Relaxed structures from a DFT study of In on Si's site at the C core of the 90° Shockley partial in SiC (F-43m)

They can include metastable forms and reference structures, such as a clean host or a free molecule. Learned potentials proposed many of the starting structures, and made any amorphous part.

The defect in the perfect supercell (C288InSi287, net moment 1 μB), relaxed in r2SCAN:
576
Lattice="16.0065 -15.0911 0 16.0065 15.0911 0 0 0 12.3218" pbc="T T T"
C 16.007 -13.204 0
Si 17.784 -12.577 0
C 12.449 -10.684 0.001
C 17.781 -10.692 0.001
Si 14.227 -10.058 0
Si 19.558 -10.065 0
C 8.892 -8.171 0
C 14.225 -8.173 0
C 19.552 -8.18 0.002
Si 21.328 -7.551 0.001
Si 10.67 -7.544 0
Si 16.003 -7.546 0.001
C 10.67 -5.658 0
C 16 -5.66 0.001
C 21.297 -5.663 0.021
Si 7.116 -5.029 -0.001
Si 12.448 -5.031 0
Si 17.777 -5.032 0.002
Si 23.07 -5.039 0.008
C 7.115 -3.143 0
C 12.45 -3.145 0
C 17.783 -3.145 0.001
C 23.119 -3.143 0.002
C 28.46 -3.139 -0.001
Si 3.56 -2.515 -0.001
Si 8.894 -2.516 0
Si 14.228 -2.518 0
Si 19.562 -2.516 0.001
Si 24.89 -2.464 0.008
C 3.558 -0.629 0
C 8.893 -0.63 0
C 14.229 -0.632 -0.001
C 19.563 -0.629 0.001
C 24.887 -0.585 0.021
C 30.239 -0.624 0
Si 0.003 0.002 0
Si 5.337 -0.001 0
Si 10.672 -0.003 -0.001
Si 16.007 -0.002 -0.001
Si 21.342 0.002 0.001
Si 26.678 0.016 0.001
C 5.335 1.883 0
C 10.672 1.883 -0.001
C 16.008 1.884 -0.001
C 21.342 1.889 0.001
C 26.678 1.9 0.002
Si 7.114 2.511 0
Si 17.786 2.514 -0.001
Si 23.119 2.523 0.002
Si 28.457 2.522 0
C 7.111 4.395 0
C 23.119 4.408 0.001
Si 19.565 5.031 -0.001
Si 24.898 5.035 0
C 8.889 6.911 -0.001
Si 10.682 7.504 0.016
Si 21.343 7.548 -0.001
C 21.345 9.434 -0.001
Si 12.492 10.065 0.016
C 17.789 11.947 -0.001
Si 14.233 12.58 -0.001
C 10.8 9.341 0.216
Si 15.117 -12.575 1.54
C 15.115 -10.69 1.541
C 20.451 -10.691 1.54
Si 11.559 -10.057 1.541
Si 16.893 -10.062 1.541
C 11.558 -8.172 1.541
C 16.89 -8.176 1.542
C 22.228 -8.175 1.54
Si 8.003 -7.543 1.54
Si 13.336 -7.545 1.541
Si 18.666 -7.547 1.542
C 8.004 -5.657 1.54
C 13.336 -5.659 1.541
C 18.656 -5.661 1.548
C 24.003 -5.659 1.541
Si 9.782 -5.03 1.54
Si 15.114 -5.032 1.541
C 4.449 -3.143 1.54
C 9.782 -3.144 1.54
C 15.116 -3.146 1.54
C 20.447 -3.143 1.544
C 25.786 -3.138 1.541
Si 6.227 -2.515 1.54
Si 11.561 -2.517 1.54
Si 16.895 -2.517 1.541
Si 22.228 -2.513 1.541
Si 27.567 -2.512 1.54
C 0.892 -0.627 1.54
C 6.226 -0.629 1.54
C 11.561 -0.631 1.54
C 16.896 -0.63 1.54
C 22.228 -0.624 1.544
C 27.566 -0.625 1.54
Si 2.67 0.001 1.54
Si 8.004 -0.002 1.54
Si 13.34 -0.005 1.539
Si 18.674 0 1.54
Si 29.346 0.002 1.54
C 2.668 1.886 1.54
C 8.004 1.883 1.54
C 13.341 1.881 1.538
C 18.675 1.886 1.54
C 24.004 1.904 1.548
C 29.345 1.888 1.54
Si 4.447 2.514 1.54
Si 9.782 2.509 1.54
Si 15.119 2.511 1.539
Si 20.453 2.517 1.54
Si 25.786 2.523 1.542
C 9.783 4.395 1.54
C 15.12 4.398 1.538
C 20.453 4.403 1.54
C 25.787 4.408 1.542
Si 6.223 5.029 1.539
Si 11.567 5.006 1.544
Si 16.898 5.029 1.538
Si 22.231 5.035 1.541
C 16.9 6.916 1.538
C 22.232 6.92 1.54
Si 8.001 7.544 1.539
Si 13.35 7.538 1.543
Si 18.678 7.546 1.539
C 18.68 9.432 1.538
Si 15.142 10.063 1.545
Si 20.457 10.062 1.539
C 15.124 11.949 1.54
Si 16.901 12.578 1.54
Si 20.429 -5.031 1.55
Si 25.78 -5.024 1.574
Si 24.002 0.022 1.551
C 11.578 6.885 1.561
C 13.375 9.427 1.561
C 16.006 -13.205 3.08
Si 17.785 -12.576 3.08
C 12.447 -10.688 3.081
C 17.784 -10.69 3.081
Si 14.226 -10.061 3.081
Si 19.562 -10.061 3.08
C 8.891 -8.171 3.081
C 14.224 -8.175 3.081
C 19.56 -8.175 3.081
Si 10.67 -7.544 3.081
Si 16.002 -7.546 3.082
Si 21.339 -7.545 3.081
C 10.67 -5.658 3.08
C 15.999 -5.66 3.083
C 21.335 -5.659 3.083
Si 7.117 -5.029 3.08
Si 12.447 -5.031 3.08
Si 17.775 -5.031 3.085
Si 23.113 -5.029 3.083
C 7.116 -3.143 3.08
C 12.449 -3.145 3.08
C 17.782 -3.144 3.082
C 23.117 -3.142 3.083
C 28.458 -3.144 3.08
Si 3.561 -2.514 3.08
Si 8.894 -2.516 3.08
Si 14.228 -2.518 3.08
Si 19.56 -2.514 3.083
Si 24.895 -2.509 3.083
C 3.559 -0.628 3.08
C 8.894 -0.63 3.08
C 14.229 -0.633 3.079
C 19.561 -0.627 3.082
C 24.896 -0.622 3.084
C 30.235 -0.628 3.08
Si 0.001 0.001 3.08
Si 5.337 0 3.08
Si 10.672 -0.004 3.08
Si 16.007 -0.003 3.08
Si 21.339 0.002 3.083
Si 26.676 0.003 3.081
C 5.336 1.886 3.08
C 10.673 1.882 3.08
C 16.008 1.883 3.079
C 21.34 1.889 3.082
C 26.676 1.889 3.081
Si 7.115 2.514 3.08
Si 12.454 2.503 3.081
Si 17.786 2.514 3.079
Si 23.117 2.525 3.084
Si 28.455 2.517 3.081
C 7.114 4.401 3.08
C 12.458 4.387 3.083
C 17.787 4.4 3.079
C 23.118 4.409 3.083
Si 8.894 5.027 3.08
Si 14.234 5.022 3.08
Si 19.565 5.031 3.079
Si 24.897 5.035 3.081
C 8.893 6.915 3.08
C 14.238 6.91 3.082
C 19.567 6.917 3.079
Si 10.673 7.537 3.083
Si 16.016 7.543 3.08
Si 21.344 7.548 3.079
C 10.68 9.426 3.106
C 16.023 9.43 3.083
C 21.346 9.434 3.079
Si 12.459 10.062 3.084
Si 17.797 10.062 3.081
C 17.79 11.948 3.08
Si 14.231 12.577 3.08
Si 15.116 -12.576 4.621
C 15.116 -10.69 4.621
C 20.452 -10.69 4.621
Si 11.558 -10.06 4.621
Si 16.894 -10.061 4.621
C 11.558 -8.174 4.621
C 16.893 -8.175 4.621
C 22.23 -8.174 4.621
Si 8.003 -7.542 4.62
Si 13.335 -7.546 4.621
Si 18.671 -7.546 4.621
C 8.004 -5.657 4.62
C 13.334 -5.66 4.621
C 18.669 -5.659 4.622
C 24.006 -5.658 4.622
Si 9.782 -5.03 4.62
Si 15.111 -5.031 4.621
Si 20.448 -5.03 4.623
Si 25.782 -5.026 4.623
C 4.45 -3.143 4.62
C 9.782 -3.144 4.62
C 15.115 -3.146 4.621
C 20.45 -3.143 4.623
C 25.786 -3.141 4.623
Si 6.228 -2.514 4.62
Si 11.561 -2.517 4.62
Si 16.893 -2.516 4.621
Si 22.229 -2.514 4.623
Si 27.567 -2.515 4.622
C 0.891 -0.628 4.62
C 6.227 -0.628 4.62
C 11.562 -0.632 4.62
C 16.895 -0.629 4.621
C 22.229 -0.627 4.623
C 27.566 -0.628 4.621
Si 2.669 0.001 4.62
Si 8.005 -0.001 4.62
Si 13.341 -0.007 4.62
Si 18.672 0 4.621
Si 24.007 0.004 4.623
Si 29.345 0 4.621
C 2.668 1.887 4.62
C 8.005 1.885 4.62
C 13.344 1.876 4.619
C 18.673 1.887 4.621
C 24.007 1.891 4.622
C 29.344 1.887 4.621
Si 4.447 2.515 4.621
Si 9.784 2.512 4.62
Si 15.12 2.509 4.619
Si 20.451 2.517 4.621
Si 25.786 2.518 4.621
C 9.784 4.398 4.62
C 15.123 4.395 4.619
C 20.452 4.404 4.621
C 25.786 4.404 4.621
Si 6.225 5.03 4.621
Si 11.566 5.019 4.619
Si 16.901 5.027 4.619
Si 22.229 5.037 4.621
C 11.569 6.907 4.618
C 16.904 6.914 4.619
C 22.231 6.921 4.62
Si 8.003 7.545 4.622
Si 13.346 7.541 4.618
Si 18.681 7.546 4.619
C 13.351 9.428 4.618
C 18.686 9.432 4.619
Si 15.129 10.06 4.619
Si 20.46 10.063 4.62
C 15.121 11.947 4.62
Si 16.9 12.577 4.62
C 10.68 9.425 6.134
C 16.006 -13.205 6.161
Si 17.785 -12.576 6.161
C 12.448 -10.688 6.161
C 17.784 -10.69 6.161
Si 14.226 -10.061 6.161
Si 19.562 -10.061 6.161
C 8.891 -8.171 6.16
C 14.225 -8.175 6.16
C 19.561 -8.175 6.161
Si 10.669 -7.544 6.161
Si 16.002 -7.546 6.16
Si 21.34 -7.546 6.162
C 10.669 -5.658 6.161
C 15.999 -5.66 6.16
C 21.337 -5.659 6.162
Si 7.116 -5.029 6.161
Si 12.447 -5.031 6.161
Si 17.776 -5.031 6.159
Si 23.116 -5.03 6.166
C 7.116 -3.143 6.16
C 12.449 -3.145 6.161
C 17.782 -3.144 6.161
C 23.119 -3.143 6.164
C 28.458 -3.145 6.161
Si 3.561 -2.514 6.16
Si 8.894 -2.516 6.161
Si 14.227 -2.518 6.161
Si 19.561 -2.514 6.162
Si 24.897 -2.512 6.166
C 3.559 -0.628 6.16
C 8.894 -0.63 6.16
C 14.229 -0.633 6.161
C 19.561 -0.628 6.161
C 24.896 -0.624 6.162
C 30.235 -0.629 6.161
Si 0.001 0 6.161
Si 5.337 0.001 6.16
Si 10.672 -0.003 6.16
Si 16.007 -0.002 6.161
Si 21.339 0.002 6.162
Si 26.676 0.002 6.162
C 5.337 1.886 6.16
C 10.673 1.882 6.16
C 16.008 1.884 6.161
C 21.34 1.889 6.161
C 26.676 1.889 6.161
Si 7.115 2.514 6.16
Si 12.454 2.503 6.157
Si 17.786 2.514 6.161
Si 23.117 2.524 6.159
Si 28.455 2.516 6.161
C 7.115 4.401 6.161
C 12.459 4.384 6.152
C 17.787 4.401 6.161
C 23.118 4.408 6.16
Si 8.894 5.028 6.161
Si 14.233 5.023 6.156
Si 19.565 5.031 6.161
Si 24.897 5.034 6.16
C 8.894 6.915 6.16
C 14.239 6.909 6.154
C 19.566 6.918 6.161
Si 10.676 7.536 6.155
Si 16.016 7.544 6.156
Si 21.344 7.549 6.161
C 16.026 9.43 6.152
C 21.345 9.434 6.161
Si 12.46 10.059 6.155
Si 17.798 10.062 6.157
C 17.79 11.948 6.16
Si 14.231 12.576 6.161
Si 15.117 -12.575 7.701
C 15.115 -10.689 7.701
C 20.452 -10.691 7.701
Si 11.559 -10.057 7.701
Si 16.893 -10.062 7.701
C 11.558 -8.172 7.701
C 16.89 -8.176 7.7
C 22.229 -8.176 7.702
Si 8.003 -7.543 7.701
Si 13.336 -7.545 7.701
Si 18.667 -7.547 7.7
C 8.004 -5.657 7.701
C 13.336 -5.659 7.701
C 18.659 -5.661 7.697
C 24.009 -5.66 7.706
Si 9.782 -5.03 7.701
Si 15.114 -5.031 7.701
Si 20.433 -5.031 7.695
Si 25.797 -5.037 7.673
C 4.449 -3.143 7.7
C 9.782 -3.144 7.701
C 15.116 -3.146 7.701
C 20.449 -3.144 7.701
C 25.789 -3.144 7.707
Si 6.227 -2.515 7.701
Si 11.561 -2.517 7.701
Si 16.894 -2.516 7.702
Si 22.23 -2.514 7.704
Si 27.568 -2.514 7.704
C 0.892 -0.628 7.7
C 6.226 -0.629 7.7
C 11.561 -0.631 7.701
C 16.896 -0.63 7.702
C 22.229 -0.625 7.701
C 27.567 -0.626 7.702
Si 2.67 0.001 7.7
Si 8.004 -0.002 7.7
Si 13.34 -0.004 7.701
Si 18.674 0 7.702
Si 24.003 0.019 7.695
Si 29.346 0.001 7.702
C 2.668 1.886 7.701
C 8.004 1.883 7.7
C 13.341 1.881 7.7
C 18.674 1.886 7.701
C 24.005 1.901 7.697
C 29.345 1.888 7.701
Si 4.447 2.514 7.701
Si 9.783 2.51 7.7
Si 15.119 2.512 7.7
Si 20.453 2.517 7.702
Si 25.787 2.523 7.7
C 9.784 4.395 7.699
C 15.12 4.399 7.7
C 20.453 4.403 7.701
C 25.787 4.408 7.7
Si 6.224 5.029 7.702
Si 11.569 5.008 7.688
Si 16.898 5.029 7.7
Si 22.23 5.035 7.701
C 11.579 6.878 7.675
C 16.899 6.916 7.7
C 22.231 6.92 7.701
Si 8.003 7.544 7.703
Si 13.348 7.539 7.691
Si 18.678 7.546 7.7
C 13.382 9.428 7.675
C 18.68 9.432 7.7
Si 15.141 10.06 7.689
Si 20.457 10.062 7.701
C 15.124 11.948 7.699
Si 16.9 12.578 7.7
C 10.796 9.343 9.055
C 16.007 -13.204 9.241
Si 17.784 -12.577 9.241
C 12.449 -10.684 9.241
C 17.781 -10.692 9.241
Si 14.227 -10.058 9.241
Si 19.558 -10.065 9.241
C 8.892 -8.171 9.241
C 14.225 -8.173 9.241
C 19.552 -8.18 9.24
Si 21.329 -7.553 9.242
Si 10.67 -7.544 9.241
Si 16.003 -7.546 9.241
C 10.67 -5.658 9.241
C 16.001 -5.66 9.241
C 21.302 -5.664 9.228
Si 7.116 -5.029 9.241
Si 12.448 -5.031 9.241
Si 17.778 -5.032 9.241
Si 23.078 -5.04 9.237
C 7.115 -3.143 9.241
C 12.449 -3.145 9.241
C 17.783 -3.145 9.242
C 23.121 -3.144 9.246
C 28.458 -3.143 9.242
Si 3.56 -2.515 9.241
Si 8.893 -2.516 9.241
Si 14.228 -2.517 9.242
Si 19.562 -2.516 9.243
Si 24.894 -2.472 9.238
C 3.558 -0.629 9.241
C 8.893 -0.63 9.241
C 14.229 -0.632 9.241
C 19.563 -0.629 9.242
C 24.89 -0.59 9.228
C 30.239 -0.625 9.241
Si 0.002 0.001 9.24
Si 5.337 -0.001 9.241
Si 10.672 -0.003 9.241
Si 16.007 -0.002 9.242
Si 21.342 0.002 9.243
Si 26.68 0.016 9.242
C 5.335 1.883 9.241
C 10.672 1.883 9.241
C 16.008 1.885 9.241
C 21.342 1.889 9.242
C 26.678 1.899 9.24
Si 7.114 2.511 9.24
Si 12.452 2.509 9.24
Si 17.786 2.515 9.241
Si 23.119 2.523 9.241
Si 28.458 2.522 9.241
C 7.112 4.396 9.241
C 12.453 4.393 9.239
C 17.786 4.401 9.241
C 23.119 4.408 9.241
Si 8.892 5.027 9.24
Si 14.23 5.027 9.239
Si 19.564 5.031 9.241
Si 24.898 5.035 9.241
C 8.893 6.914 9.242
C 14.231 6.914 9.238
C 19.565 6.918 9.241
Si 10.69 7.515 9.206
Si 16.01 7.545 9.239
Si 21.343 7.548 9.241
C 16.015 9.432 9.239
C 21.345 9.434 9.241
Si 12.484 10.053 9.207
Si 17.792 10.061 9.24
C 17.789 11.947 9.241
Si 14.23 12.578 9.24
Si 15.121 -12.569 10.781
C 15.118 -10.685 10.782
C 20.441 -10.704 10.782
Si 11.56 -10.057 10.782
Si 16.894 -10.06 10.782
C 11.559 -8.171 10.781
C 16.89 -8.175 10.782
C 22.199 -8.212 10.782
Si 23.967 -7.574 10.78
Si 8.003 -7.543 10.781
Si 13.337 -7.544 10.782
Si 18.667 -7.547 10.782
C 8.004 -5.657 10.781
C 13.336 -5.659 10.782
C 18.661 -5.661 10.783
C 23.788 -5.746 10.793
Si 9.782 -5.03 10.781
Si 15.114 -5.031 10.782
Si 20.437 -5.033 10.784
In 25.774 -5.02 10.764
C 4.449 -3.143 10.781
C 9.782 -3.144 10.781
C 15.116 -3.145 10.782
C 20.45 -3.145 10.783
C 25.795 -2.906 10.793
Si 6.226 -2.515 10.781
Si 11.561 -2.516 10.781
Si 16.895 -2.517 10.782
Si 22.23 -2.514 10.784
Si 27.578 -2.465 10.78
C 0.89 -0.629 10.781
C 6.226 -0.63 10.781
C 11.561 -0.631 10.781
C 16.896 -0.63 10.782
C 22.231 -0.625 10.783
C 27.591 -0.585 10.782
Si 2.668 -0.002 10.781
Si 8.004 -0.002 10.781
Si 13.34 -0.004 10.781
Si 18.675 -0.001 10.782
Si 24.007 0.016 10.784
Si 29.358 0.021 10.781
C 2.665 1.882 10.781
C 8.004 1.883 10.781
C 13.341 1.881 10.78
C 18.675 1.886 10.781
C 24.007 1.9 10.782
C 29.354 1.903 10.782
Si 4.441 2.507 10.781
Si 9.782 2.511 10.78
Si 15.119 2.513 10.78
Si 20.453 2.517 10.782
Si 25.788 2.524 10.782
C 9.783 4.397 10.78
C 15.119 4.399 10.78
C 20.453 4.403 10.781
C 25.787 4.409 10.782
Si 6.209 5.011 10.781
Si 11.562 5.022 10.778
Si 16.898 5.03 10.78
Si 22.231 5.035 10.781
C 11.564 6.91 10.777
C 16.898 6.916 10.78
C 22.232 6.92 10.781
Si 13.342 7.543 10.779
Si 18.677 7.546 10.78
C 13.346 9.431 10.778
C 18.68 9.432 10.78
Si 15.125 10.062 10.778
Si 20.456 10.062 10.781
C 15.121 11.948 10.781
Si 16.899 12.576 10.78
Si 12.452 2.508 12.32
C 12.453 4.394 12.32
C 17.787 4.401 12.32
Si 8.89 5.024 12.32
Si 14.23 5.026 12.32
C 14.232 6.914 12.32
C 19.566 6.917 12.321
Si 16.011 7.545 12.32
C 16.015 9.432 12.32
Si 17.792 10.062 12.32
